DFT results

Formula; Symmetry; System; Functional; Wave-like tunneling fraction of κ_L at 300 K from the HSE06 Boltzmann transport equation with one element's atomic mass altered [%]; Four-phonon scattering fraction for heat-carrying phonons at 300 K (BTE, HSE06, one element's mass changed) [%]; κ_L-weighted median phonon MFP at 300 K (HSE06 BTE, one element's atomic mass modified) [nm]; Lattice thermal conductivity along the a axis at 300 K from the Boltzmann transport equation using HSE06, with the mass of one element altered [W/m·K]; κ_L along b at 300 K (BTE, HSE06, one element's mass modified) [W/m·K]; κ_ph parallel to c at 300 K from the Peierls–Boltzmann equation at the HSE06 level, with one element assigned a different mass [W/m·K]
AlTaO4; I4_1md; temperature: 300, grain: 20, mass of: Al, mass: 10.8; Boltzmann equation in the hybrid HSE06, with Al's mass set to 10.8; 4.28; 5.1; 46.4; 12.79; 12.79; 11.90
delafossite CuRhO2; R-3m; temperature: 300, mass of: O, mass: 28.0; Boltzmann equation in the hybrid HSE06, with O's mass set to 28; 0.07; 11.4; 102.3; 89.08; 89.08; 75.45
Pt2TiO6; P4_2/mnm; temperature: 300, mass of: Pt, mass: 47.9; Boltzmann equation in the hybrid HSE06, with Pt's mass set to 47.9; 1.32; 4.0; 76.5; 34.08; 34.08; 40.42
Be3V2O8; P-4; temperature: 300, mass of: Be, mass: 24.3; Boltzmann equation in the hybrid HSE06, with Be's mass set to 24.3; 1.73; 5.6; 53.4; 15.18; 15.18; 15.81